Calculations on HfSb in P6$_{3}$/mmc with phonons alone in r²SCAN, at 300 K yield a r2SCAN electron mean free path at 300 K of 6.1 nm.
Calculations on LiAl$_{3}$ in P4/mmm with phonons alone in r²SCAN, at 300 K yield a r2SCAN electron mean free path at 300 K of 14.9 nm.
Calculations on LaCoGeSi$_{2}$ in I4mm with phonons alone in r²SCAN, at 300 K yield a r2SCAN electron mean free path at 300 K of 6.6 nm.
With phonons alone in r²SCAN, at 300 K, we obtain for Ti2CSb in P63/mmc a r2SCAN electron mean free path at 300 K of 4.1 nm.
Calculations on TiCuSiAs in P4/nmm with phonons alone in r²SCAN, at 300 K yield a r2SCAN electron mean free path at 300 K of 11.4 nm.
Calculations on Rh$_{2}$Pd$_{2}$Be$_{3}$Al in P4/mmm with phonons alone in r²SCAN, at 300 K yield a r2SCAN electron mean free path at 300 K of 37.5 nm.
Calculations on Zr$_{2}$Zn$_{3}$Ga$_{3}$ in Fmmm with phonons alone in r²SCAN, at 300 K yield a r2SCAN electron mean free path at 300 K of 15.8 nm.
Calculations on D023 HfAl3 in I4/mmm with phonons alone in r²SCAN, at 300 K yield a r2SCAN electron mean free path at 300 K of 17.0 nm.
With phonons alone in r²SCAN, at 300 K, we obtain for YbYSn4 in Amm2 a r2SCAN electron mean free path at 300 K of 5.3 nm.
Calculations on Pd3HgTl2 in P6/mmm with phonons alone in r²SCAN, at 300 K yield a r2SCAN electron mean free path at 300 K of 11.0 nm.
Calculations on Li$_{2}$YIn in Fm-3m with phonons alone in r²SCAN, at 300 K yield a r2SCAN electron mean free path at 300 K of 10.5 nm.
With phonons alone in r²SCAN, at 300 K, we obtain for Sc3AlO in Pm-3m a r2SCAN electron mean free path at 300 K of 4.6 nm.
With phonons alone in r²SCAN, at 300 K, we obtain for C14 ZrAl2 in P63/mmc a r2SCAN electron mean free path at 300 K of 14.0 nm.
With phonons alone in r²SCAN, at 300 K, we obtain for ScZrCd in I4mm a r2SCAN electron mean free path at 300 K of 7.2 nm.
Calculations on Li$_{2}$ReRu$_{2}$Ir$_{3}$ in P-6m2 with phonons alone in r²SCAN, at 300 K yield a r2SCAN electron mean free path at 300 K of 4.6 nm.
Calculations on KHg2-type SrAl$_{2}$ with phonons alone in r²SCAN, at 300 K yield a r2SCAN electron mean free path at 300 K of 21.3 nm.
With phonons alone in r²SCAN, at 300 K, we obtain for Pd$_{2}$Hg in Cmmm a r2SCAN electron mean free path at 300 K of 25.2 nm.
With phonons alone in r²SCAN, at 300 K, we obtain for ScRhH in Pmma a r2SCAN electron mean free path at 300 K of 11.0 nm.
With phonons alone in r²SCAN, at 300 K, we obtain for ZrNi2Zn in P63/mmc a r2SCAN electron mean free path at 300 K of 6.1 nm.
Calculations on rock-salt InAs in Fm-3m with phonons alone in r²SCAN, at 300 K yield a r2SCAN electron mean free path at 300 K of 3.2 nm.
Calculations on Sr$_{2}$PtCuAs$_{2}$ in P-6m2 with phonons alone in r²SCAN, at 300 K yield a r2SCAN electron mean free path at 300 K of 7.1 nm.
Calculations on Zr2CTe2 in R-3m with phonons alone in r²SCAN, at 300 K yield a r2SCAN electron mean free path at 300 K of 2.0 nm.
With phonons alone in r²SCAN, at 300 K, we obtain for RhCuBe$_{2}$ in Fm-3m a r2SCAN electron mean free path at 300 K of 12.2 nm.
Calculations on CsPdPb in P21/m with phonons alone in r²SCAN, at 300 K yield a r2SCAN electron mean free path at 300 K of 8.1 nm.
Calculations on CaPd$_{3}$In$_{2}$ in P6mm with phonons alone in r²SCAN, at 300 K yield a r2SCAN electron mean free path at 300 K of 22.3 nm.
With phonons alone in r²SCAN, at 300 K, we obtain for Li2IrCu in P-6m2 a r2SCAN electron mean free path at 300 K of 8.5 nm.
With phonons alone in r²SCAN, at 300 K, we obtain for RbIn$_{4}$ in I4/mmm a r2SCAN electron mean free path at 300 K of 9.8 nm.
With phonons alone in r²SCAN, at 300 K, we obtain for Heusler Cu$_{2}$TiIn in Fm-3m a r2SCAN electron mean free path at 300 K of 6.9 nm.
With phonons alone in r²SCAN, at 300 K, we obtain for YPd2Al in P63/mmc a r2SCAN electron mean free path at 300 K of 7.9 nm.
With phonons alone in r²SCAN, at 300 K, we obtain for LiPtCu2 in P4/mmm a r2SCAN electron mean free path at 300 K of 22.8 nm.
Calculations on CoIrP in F-43m with phonons alone in r²SCAN, at 300 K yield a r2SCAN electron mean free path at 300 K of 18.8 nm.
With phonons alone in r²SCAN, at 300 K, we obtain for ZrAs in Fm-3m a r2SCAN electron mean free path at 300 K of 2.7 nm.